Calculated properties

Within r2SCAN, Sc$_{4}$RhCu$_{3}$ (Pmmm) (remark: metallic, and in good metals electrons carry most of the heat) is found to have a bulk over shear modulus of 2.56, a longitudinal sound speed of 5.28 km/s, a transverse sound speed of 2.67 km/s, a mean sound speed of 3.00 km/s, a Debye temperature of 348 K and a minimum lattice thermal conductivity of 0.90 W/(m K). Within r2SCAN, MoCr3 (Fm-3m) (remark: metallic, and in good metals electrons carry most of the heat) is found to have a bulk over shear modulus of 1.25, a longitudinal sound speed of 6.32 km/s, a transverse sound speed of 3.93 km/s, a mean sound speed of 4.33 km/s, a Debye temperature of 542 K and a minimum lattice thermal conductivity of 1.4 W/(m K).